{"formula": "AcMnN2", "sg": "P1", "xc": "DFT (r2SCAN)", "N₂ release energy [eV per molecule]": 3.20, "first-stage gravimetric N₂ release capacity [%]": 4.5}